Relaxed structures from a DFT study of these cases:
- HfCl4 adsorbed on a full inhibitor layer of 1-octanethiol (bound by OctSH → C8H17S* + ½ H2; 5.7 per nm²) on bare Ru(0001)
- the reaction [C8H17S]* + HfCl4 → Cl* + [C8H17S]HfCl3 at a full inhibitor layer of 1-octanethiol (bound by OctSH → C8H17S* + ½ H2; 5.7 per nm²) on bare Ru(0001)
- the reaction HfCl4 → HfCl3* + Cl* at a full inhibitor layer of 1-octanethiol (bound by OctSH → C8H17S* + ½ H2; 5.7 per nm²) on bare Ru(0001)
- HfCl4 adsorbed on a full inhibitor layer of 1-octanethiol (bound by OctSH → C8H17S* + ½ H2; 5.7 per nm²), less one molecule per cell, on bare Ru(0001)
- the reaction [C8H17S]* + HfCl4 → Cl* + [C8H17S]HfCl3 at a full inhibitor layer of 1-octanethiol (bound by OctSH → C8H17S* + ½ H2; 5.7 per nm²), less one molecule per cell, on bare Ru(0001)
- the reaction HfCl4 → HfCl3* + Cl* at a full inhibitor layer of 1-octanethiol (bound by OctSH → C8H17S* + ½ H2; 5.7 per nm²), less one molecule per cell, on bare Ru(0001)

They can include metastable forms and reference structures, such as a clean host or a free molecule. Learned potentials proposed many of the starting structures, and made any amorphous part.

A slab (C72Cl4H153HfRu100S9), relaxed in r2SCAN+rVV10 with the first 50 atoms held:
339
Lattice="13.485 0 0 -6.7425 11.6784 0 0 0 37.5" pbc="T T F"
Ru 0 1.557 6
Ru 2.697 1.557 6
Ru 5.394 1.557 6
Ru 8.091 1.557 6
Ru 10.788 1.557 6
Ru -1.349 3.893 6
Ru 1.348 3.893 6
Ru 4.045 3.893 6
Ru 6.742 3.893 6
Ru 9.439 3.893 6
Ru -2.697 6.229 6
Ru 0 6.229 6
Ru 2.697 6.229 6
Ru 5.394 6.229 6
Ru 8.091 6.229 6
Ru -4.046 8.564 6
Ru -1.349 8.564 6
Ru 1.348 8.564 6
Ru 4.045 8.564 6
Ru 6.742 8.564 6
Ru -5.394 10.9 6
Ru -2.697 10.9 6
Ru 0 10.9 6
Ru 2.697 10.9 6
Ru 5.394 10.9 6
Ru 1.348 0.779 8.126
Ru 4.045 0.779 8.126
Ru 6.742 0.779 8.126
Ru 9.439 0.779 8.126
Ru 12.136 0.779 8.126
Ru 0 3.114 8.126
Ru 2.697 3.114 8.126
Ru 5.394 3.114 8.126
Ru 8.091 3.114 8.126
Ru 10.788 3.114 8.126
Ru -1.349 5.45 8.126
Ru 1.348 5.45 8.126
Ru 4.045 5.45 8.126
Ru 6.742 5.45 8.126
Ru 9.439 5.45 8.126
Ru -2.697 7.786 8.126
Ru 0 7.786 8.126
Ru 2.697 7.786 8.126
Ru 5.394 7.786 8.126
Ru 8.091 7.786 8.126
Ru -4.046 10.121 8.126
Ru -1.349 10.121 8.126
Ru 1.348 10.121 8.126
Ru 4.045 10.121 8.126
Ru 6.742 10.121 8.126
Ru 0.004 1.538 10.248
Ru 2.699 1.559 10.237
Ru 5.396 1.551 10.242
Ru 8.09 1.56 10.232
Ru -1.352 3.9 10.241
Ru 4.049 3.903 10.23
Ru 9.44 3.891 10.229
Ru -2.687 6.228 10.241
Ru 0.006 6.234 10.225
Ru 2.688 6.236 10.237
Ru 8.099 6.228 10.24
Ru 4.041 8.569 10.242
Ru -5.396 10.891 10.245
Ru -0.011 10.901 10.234
Ru 5.391 10.897 10.227
Ru 10.788 1.555 10.254
Ru 1.356 3.905 10.252
Ru 6.76 3.893 10.253
Ru 5.393 6.24 10.256
Ru 1.338 8.544 10.282
Ru -4.044 8.573 10.259
Ru -1.331 8.561 10.282
Ru 6.742 8.564 10.26
Ru -2.709 10.895 10.256
Ru 2.702 10.9 10.265
Ru 1.393 0.798 12.32
Ru 4.084 0.765 12.313
Ru 6.751 0.798 12.295
Ru 9.45 0.761 12.324
Ru 12.126 0.807 12.304
Ru 0.004 3.083 12.295
Ru 2.702 3.148 12.295
Ru 5.385 3.128 12.294
Ru 8.115 3.128 12.317
Ru 10.8 3.118 12.31
Ru -1.345 5.444 12.297
Ru 1.404 5.441 12.322
Ru 4.078 5.419 12.298
Ru 6.73 5.475 12.317
Ru 9.452 5.463 12.282
Ru 8.096 7.736 12.32
Ru -2.712 7.755 12.327
Ru 2.747 7.791 12.324
Ru 5.41 7.797 12.326
Ru -1.337 10.137 12.302
Ru 1.347 10.135 12.297
Ru 4.059 10.147 12.328
Ru 6.77 10.14 12.31
Ru -4.065 10.101 12.353
Ru -0.017 7.822 12.598
S 8.027 1.577 14.049
S 2.743 1.672 14.028
S 0.002 5.987 14.033
S 12.104 2.346 14.122
S 5.434 4.664 14.117
S 3.956 8.665 14.098
S 9.421 6.918 14.154
S -0.186 9.533 14.177
S -5.514 10.419 14.275
H 10.096 4.892 15.3
H 8.339 5.108 15.316
H 4.107 6.195 15.421
H 7.529 8.269 15.37
H 12.741 0.483 15.492
H 10.988 0.764 15.531
C 9.295 5.609 15.495
H -1.961 8.607 15.513
H 2.338 9.686 15.519
C 11.966 1.246 15.612
C 4.498 5.197 15.631
H -1.897 10.367 15.607
H 6.597 0.58 15.68
C 7.223 1.476 15.71
H 6.569 2.353 15.742
H 3.657 4.501 15.699
H -1.16 4.87 15.744
C 3.031 8.861 15.698
C 7.439 9.318 15.661
C -1.292 9.458 15.672
C 2.167 1.805 15.77
H 1.694 2.789 15.824
C -0.559 5.784 15.778
H 2.445 7.943 15.792
H 6.378 9.548 15.776
H 1.4 1.032 15.874
H -1.229 6.63 15.951
H 3.709 0.641 16.707
H 4.057 2.364 16.656
H 1.111 4.782 16.694
H 8.814 0.53 16.797
C 3.254 1.633 16.813
H 8.902 2.288 16.782
H -0.421 2.614 16.847
C 0.51 5.686 16.847
H 6.147 5.953 16.776
H 1.203 6.532 16.784
H 4.451 10.036 16.805
C 8.207 1.443 16.86
C 12.128 2.043 16.89
H 5.919 4.217 16.911
C 5.38 5.172 16.863
C 9.381 6.237 16.867
H -3.18 6.823 16.946
C 3.907 9.089 16.91
H -4.266 9.215 16.87
C -5.267 9.661 16.921
H 11.319 2.778 16.965
H 8.56 6.949 16.99
H 4.666 8.3 16.978
H 0.124 8.485 16.964
C -0.496 9.388 16.956
H 0.203 10.233 16.994
H -5.111 10.747 16.962
H 10.14 4.487 17.884
H 12.923 0.397 18.031
H 8.393 4.671 17.984
C 9.34 5.228 18.011
C 12.138 1.16 18.132
H 4.02 6.299 18.11
H 2.357 9.941 18.145
H 11.187 0.616 18.204
H 6.71 0.706 18.226
C 7.477 1.493 18.199
C 2.65 1.793 18.204
H 3.831 4.56 18.225
H -0.885 4.83 18.245
C 4.583 5.358 18.151
C -0.165 5.659 18.218
H 2.458 8.197 18.226
H 7.276 8.158 18.167
H -2.06 8.549 18.183
C 3.07 9.108 18.187
C 7.502 9.234 18.197
C -1.383 9.413 18.196
H 6.528 9.735 18.242
H -2.032 10.299 18.165
H 1.828 1.072 18.319
H 6.929 2.442 18.271
H 2.183 2.785 18.276
H -0.761 6.574 18.329
H 4.103 0.633 19.299
H 4.432 2.357 19.286
H -0.154 2.482 19.341
H 8.902 0.378 19.368
C 8.389 1.349 19.408
C 3.623 1.619 19.363
C -1.118 1.959 19.408
H 9.178 2.112 19.365
H 6.07 4.424 19.392
H 1.335 4.598 19.353
C 5.462 5.339 19.395
C 0.773 5.539 19.411
C 9.494 5.925 19.356
H 6.175 6.174 19.351
H 1.523 6.34 19.378
H -3.035 6.467 19.368
H -4.227 9.039 19.431
H 11.602 2.744 19.48
H 8.715 6.691 19.452
H 4.634 8.393 19.481
H 0.109 8.555 19.489
C 3.895 9.206 19.463
C -0.576 9.414 19.487
C -5.196 9.553 19.461
H 4.474 10.138 19.457
H 0.066 10.304 19.51
H -4.964 10.627 19.48
H 10.2 4.226 20.479
H 13.095 0.321 20.599
H 8.465 4.483 20.58
C 9.431 5.006 20.565
H 11.366 0.6 20.737
C 12.336 1.112 20.67
C 7.632 1.472 20.723
C 2.919 1.759 20.706
H 2.419 2.737 20.747
H 3.957 4.576 20.729
H -0.743 4.804 20.746
C 4.673 5.408 20.696
C 0.01 5.603 20.728
H 4.068 6.325 20.71
H 7.326 8.098 20.722
H 2.451 8.218 20.714
H -2.056 8.467 20.728
C 3.042 9.145 20.722
C 7.548 9.175 20.736
C -1.437 9.375 20.741
H 2.308 9.961 20.707
H -2.144 10.215 20.728
H 6.826 0.727 20.751
H 2.113 1.014 20.768
H 7.131 2.449 20.758
H -0.552 6.546 20.767
H 6.573 9.676 20.751
H 8.999 0.334 21.942
H 4.335 0.64 21.887
C 3.827 1.613 21.919
C -0.923 1.919 21.941
H 9.318 2.058 21.926
H 0.06 2.407 21.896
H 4.623 2.369 21.878
H 6.168 4.452 21.915
C 5.554 5.364 21.937
C 9.622 5.76 21.873
H 6.264 6.203 21.914
H -2.887 6.263 21.862
H 8.87 6.557 21.945
C 8.508 1.318 21.959
H 11.824 2.731 21.986
H 1.437 4.546 21.952
C 0.885 5.495 21.969
H 1.649 6.284 21.951
H 4.593 8.406 22.021
H 0.101 8.588 22.028
H -4.196 9.024 21.996
C 3.849 9.215 22.011
C -0.624 9.414 22.028
C -5.177 9.515 22.01
H 4.426 10.149 22.03
H -4.971 10.595 22.032
H -0.024 10.334 22.051
H 10.275 4.071 23.029
H 8.551 4.376 23.117
C 9.529 4.871 23.103
H 13.2 0.271 23.163
H 11.48 0.604 23.245
C 12.465 1.085 23.211
C 3.069 1.746 23.234
C 4.765 5.405 23.24
H 2.404 8.198 23.231
H 2.248 9.937 23.249
H 6.929 0.724 23.292
H 2.278 0.986 23.269
C 7.73 1.474 23.259
H 7.222 2.446 23.254
H 2.553 2.714 23.25
H 4.063 4.563 23.26
H -0.668 4.796 23.278
C 0.086 5.592 23.263
H 4.147 6.31 23.257
H -0.471 6.537 23.266
H 7.386 8.035 23.261
H -2.072 8.413 23.258
C 2.987 9.127 23.263
C 7.56 9.119 23.276
C -1.48 9.337 23.285
H 6.566 9.578 23.266
H -2.21 10.156 23.275
C 9.733 5.638 24.399
H -2.762 6.101 24.44
H 9.091 0.377 24.546
H 4.453 0.642 24.488
C 8.602 1.355 24.5
C 3.962 1.619 24.46
C -0.806 1.903 24.476
H 9.39 2.114 24.498
H 0.187 2.361 24.484
H 4.746 2.381 24.453
H -1.539 2.711 24.546
H 6.27 4.458 24.487
H 1.501 4.557 24.542
C 5.656 5.364 24.473
C 0.952 5.503 24.512
H 6.339 6.218 24.494
H 1.69 6.309 24.538
H 8.987 6.429 24.516
H 4.515 8.365 24.602
H 0.055 8.563 24.61
H -4.205 9.036 24.598
C 3.793 9.185 24.552
C -0.664 9.387 24.569
C -5.191 9.506 24.552
H 4.358 10.12 24.62
H -0.097 10.319 24.638
H -5.04 10.589 24.602
H 9.64 4.961 25.254
H 12.583 1.293 25.376
H 8.021 1.481 25.416
H 3.394 1.732 25.386
H 5.074 5.382 25.397
H 0.352 5.567 25.422
H 3.15 9.12 25.432
H 7.741 9.206 25.444
H -1.301 9.317 25.454
Cl -1.825 4.104 27.334
Cl -3.393 7.568 27.358
Cl 7.865 4.464 27.507
Hf 9.899 5.389 28.095
Cl 10.006 5.423 30.391

A slab (C72Cl4H153HfRu100S9), relaxed in r2SCAN+rVV10 with the first 50 atoms held:
339
Lattice="13.485 0 0 -6.7425 11.6784 0 0 0 37.5" pbc="T T F"
Ru 0 1.557 6
Ru 2.697 1.557 6
Ru 5.394 1.557 6
Ru 8.091 1.557 6
Ru 10.788 1.557 6
Ru -1.349 3.893 6
Ru 1.348 3.893 6
Ru 4.045 3.893 6
Ru 6.742 3.893 6
Ru 9.439 3.893 6
Ru -2.697 6.229 6
Ru 0 6.229 6
Ru 2.697 6.229 6
Ru 5.394 6.229 6
Ru 8.091 6.229 6
Ru -4.046 8.564 6
Ru -1.349 8.564 6
Ru 1.348 8.564 6
Ru 4.045 8.564 6
Ru 6.742 8.564 6
Ru -5.394 10.9 6
Ru -2.697 10.9 6
Ru 0 10.9 6
Ru 2.697 10.9 6
Ru 5.394 10.9 6
Ru 1.348 0.779 8.126
Ru 4.045 0.779 8.126
Ru 6.742 0.779 8.126
Ru 9.439 0.779 8.126
Ru 12.136 0.779 8.126
Ru 0 3.114 8.126
Ru 2.697 3.114 8.126
Ru 5.394 3.114 8.126
Ru 8.091 3.114 8.126
Ru 10.788 3.114 8.126
Ru -1.349 5.45 8.126
Ru 1.348 5.45 8.126
Ru 4.045 5.45 8.126
Ru 6.742 5.45 8.126
Ru 9.439 5.45 8.126
Ru -2.697 7.786 8.126
Ru 0 7.786 8.126
Ru 2.697 7.786 8.126
Ru 5.394 7.786 8.126
Ru 8.091 7.786 8.126
Ru -4.046 10.121 8.126
Ru -1.349 10.121 8.126
Ru 1.348 10.121 8.126
Ru 4.045 10.121 8.126
Ru 6.742 10.121 8.126
Ru 0.005 1.537 10.249
Ru 2.697 1.558 10.237
Ru 5.396 1.55 10.242
Ru 8.09 1.56 10.232
Ru -1.352 3.902 10.241
Ru 4.048 3.904 10.229
Ru 9.442 3.891 10.23
Ru -2.686 6.226 10.242
Ru 0.005 6.235 10.224
Ru 2.689 6.236 10.238
Ru 8.099 6.228 10.24
Ru 4.04 8.57 10.241
Ru -5.395 10.891 10.245
Ru -0.012 10.902 10.234
Ru 5.391 10.897 10.227
Ru 10.788 1.555 10.254
Ru 1.356 3.905 10.253
Ru 6.762 3.894 10.253
Ru 5.392 6.239 10.257
Ru 1.339 8.543 10.28
Ru -4.044 8.573 10.259
Ru -1.33 8.56 10.282
Ru 6.742 8.563 10.258
Ru -2.707 10.895 10.258
Ru 2.705 10.901 10.265
Ru 1.395 0.796 12.321
Ru 4.084 0.768 12.314
Ru 6.752 0.798 12.296
Ru 9.45 0.763 12.325
Ru 12.125 0.805 12.304
Ru 0.003 3.084 12.293
Ru 2.703 3.146 12.295
Ru 5.386 3.129 12.289
Ru 8.116 3.128 12.318
Ru 10.804 3.117 12.311
Ru -1.346 5.444 12.297
Ru 1.404 5.443 12.321
Ru 4.077 5.416 12.299
Ru 6.729 5.475 12.318
Ru 9.45 5.462 12.282
Ru 8.098 7.737 12.319
Ru -2.713 7.756 12.326
Ru 2.747 7.79 12.323
Ru 5.409 7.797 12.326
Ru -1.335 10.136 12.303
Ru 1.347 10.134 12.294
Ru 4.061 10.149 12.328
Ru 6.772 10.138 12.309
Ru -4.063 10.101 12.354
Ru -0.015 7.822 12.598
S 2.741 1.674 14.032
S 0.002 5.986 14.035
S 8.026 1.576 14.052
S 12.103 2.329 14.122
S 5.445 4.66 14.119
S 3.957 8.666 14.096
S 9.416 6.917 14.153
S -0.184 9.533 14.175
S -5.512 10.426 14.27
H 10.072 4.886 15.301
H 8.317 5.115 15.313
H 4.128 6.212 15.408
H 7.506 8.285 15.369
H 12.694 0.466 15.51
H 10.947 0.782 15.539
C 9.276 5.609 15.493
H -1.96 8.601 15.504
H 2.33 9.655 15.526
C 11.934 1.246 15.622
C 4.503 5.209 15.622
H -1.897 10.36 15.606
H 6.594 0.555 15.667
C 7.214 1.455 15.708
H 6.553 2.326 15.744
H 3.652 4.525 15.684
H -1.16 4.86 15.74
C 3.034 8.837 15.698
C 7.438 9.334 15.664
C -1.291 9.451 15.666
C 2.161 1.796 15.773
H 1.682 2.777 15.832
C -0.562 5.775 15.777
H 2.46 7.911 15.788
H 6.381 9.582 15.788
H 1.399 1.018 15.873
H -1.235 6.618 15.952
H 3.709 0.637 16.708
H 4.048 2.362 16.663
H 1.108 4.773 16.693
H 8.8 0.506 16.798
C 3.248 1.627 16.817
H 8.888 2.263 16.792
C 0.506 5.676 16.848
H 6.146 5.95 16.786
H 1.199 6.523 16.787
H 4.444 10.022 16.808
C 8.192 1.418 16.863
C 12.109 2.042 16.898
H -0.436 2.605 16.851
H 5.913 4.214 16.902
C 5.376 5.17 16.861
C 9.364 6.234 16.868
H -3.195 6.815 16.95
C 3.91 9.07 16.91
H -4.263 9.196 16.862
C -0.494 9.376 16.949
C -5.255 9.659 16.92
H 11.305 2.783 16.979
H 8.546 6.947 16.994
H 4.677 8.288 16.972
H 0.129 8.475 16.951
H 0.203 10.222 16.99
H -5.078 10.742 16.965
H 10.117 4.476 17.872
H 12.901 0.39 18.029
H 8.371 4.662 17.97
C 9.318 5.217 18.004
C 12.119 1.155 18.137
C 4.574 5.345 18.146
H 4.01 6.286 18.112
H 11.167 0.612 18.209
H 6.687 0.678 18.218
C 7.456 1.463 18.198
C 2.644 1.778 18.21
H 3.823 4.546 18.211
H -0.89 4.819 18.245
C -0.169 5.647 18.219
H 2.473 8.159 18.227
H 7.264 8.168 18.16
H -2.053 8.529 18.177
C 3.078 9.076 18.19
C 7.513 9.238 18.199
C -1.377 9.394 18.191
H 2.357 9.902 18.153
H -2.028 10.278 18.166
H 1.823 1.057 18.32
H 6.911 2.413 18.272
H 2.177 2.769 18.287
H -0.765 6.562 18.332
H 6.551 9.759 18.253
H 4.1 0.614 19.295
H 4.424 2.338 19.297
H 8.874 0.339 19.368
C 8.364 1.311 19.411
C 3.617 1.597 19.367
C 12.354 1.945 19.417
H 9.155 2.071 19.374
H -0.166 2.465 19.351
H 6.058 4.402 19.386
H 1.331 4.584 19.351
C 5.449 5.317 19.393
C 0.769 5.525 19.412
C 9.472 5.901 19.356
H 6.163 6.152 19.357
H 1.518 6.326 19.382
H -3.057 6.443 19.374
H -4.215 8.991 19.421
H 11.591 2.731 19.497
H 8.692 6.664 19.461
H 4.649 8.367 19.479
H 0.119 8.531 19.476
C 3.906 9.175 19.463
C -0.565 9.39 19.479
C -5.171 9.526 19.462
H 4.48 10.11 19.457
H 0.079 10.279 19.501
H -4.914 10.595 19.492
H 10.181 4.19 20.457
H 13.078 0.296 20.596
H 8.446 4.441 20.561
C 9.41 4.966 20.553
H 11.351 0.581 20.741
H 6.794 0.687 20.746
C 12.322 1.09 20.675
C 7.603 1.43 20.723
C 2.913 1.724 20.713
H 3.947 4.54 20.721
H -0.748 4.785 20.744
C 4.656 5.379 20.691
C 0.005 5.584 20.729
H 4.042 6.289 20.703
H 7.319 8.079 20.705
H 2.465 8.183 20.715
H -2.041 8.445 20.726
C 3.057 9.109 20.726
C 7.572 9.148 20.737
C -1.421 9.352 20.736
H 2.324 9.925 20.717
H -2.127 10.193 20.724
H 2.111 0.974 20.769
H 7.103 2.408 20.761
H 2.408 2.699 20.761
H -0.558 6.526 20.771
H 6.611 9.675 20.771
H 8.961 0.283 21.941
H 4.339 0.605 21.88
C 3.823 1.574 21.923
C -0.929 1.888 21.95
H 9.291 2.005 21.927
H 4.613 2.336 21.888
H 0.059 2.367 21.908
H 6.162 4.442 21.912
H 1.432 4.524 21.949
C 5.533 5.343 21.934
C 9.601 5.703 21.871
H -2.91 6.212 21.863
H 6.228 6.194 21.915
C 8.477 1.269 21.959
H 11.826 2.707 21.998
C 0.879 5.473 21.971
H 1.641 6.263 21.958
H 8.845 6.494 21.957
H 4.61 8.359 22.016
H 0.112 8.559 22.025
H -4.167 8.923 21.977
C 3.87 9.172 22.011
C -5.133 9.44 22.012
C -0.603 9.392 22.019
H 4.451 10.103 22.03
H 0.007 10.306 22.032
H -4.896 10.513 22.057
H 10.26 3.993 22.989
H 8.539 4.304 23.106
C 9.519 4.795 23.087
H 13.173 0.226 23.164
C 12.451 1.051 23.217
C 3.066 1.687 23.241
C 4.739 5.367 23.234
H 4.095 6.255 23.245
H 7.389 7.958 23.229
H 2.426 8.16 23.239
H 11.459 0.584 23.253
H 6.898 0.682 23.294
H 2.285 0.916 23.272
C 7.701 1.428 23.259
H 7.194 2.402 23.255
H 2.536 2.647 23.264
H 4.06 4.507 23.254
H -0.678 4.764 23.268
C 0.076 5.561 23.263
H -0.481 6.505 23.273
H -2.058 8.419 23.263
C 7.604 9.034 23.275
C 3.014 9.086 23.267
C -1.459 9.338 23.277
H 6.627 9.529 23.291
H 2.279 9.9 23.259
H -2.183 10.162 23.255
C 9.748 5.542 24.391
H -2.751 6.014 24.408
H 9.059 0.328 24.546
H 4.472 0.596 24.482
C 8.576 1.309 24.498
C 3.963 1.564 24.464
C -0.802 1.859 24.486
H 9.368 2.063 24.492
H 0.195 2.307 24.487
H 4.734 2.339 24.463
H 1.495 4.521 24.534
H 6.271 4.476 24.49
C 5.625 5.359 24.471
C 0.937 5.461 24.515
H 6.277 6.237 24.495
H 8.997 6.321 24.542
H -1.527 2.674 24.571
H 1.667 6.274 24.557
H 4.546 8.316 24.596
H 0.043 8.552 24.634
H -4.156 8.839 24.58
C 3.829 9.14 24.551
C -5.121 9.351 24.555
C -0.644 9.4 24.561
H 4.398 10.071 24.616
H -0.041 10.312 24.6
H -4.924 10.424 24.637
H 9.691 4.851 25.238
H 12.591 1.243 25.382
H 8.001 1.44 25.417
H 3.396 1.658 25.392
H 5.038 5.358 25.392
H 0.333 5.508 25.423
H 7.803 9.047 25.442
H 3.192 9.077 25.436
H -1.284 9.386 25.445
Cl -2.09 6.966 27.291
Cl 10.521 3.276 27.514
Cl 7.74 5.88 27.499
Hf 9.909 5.414 28.136
Cl 10.003 5.528 30.431
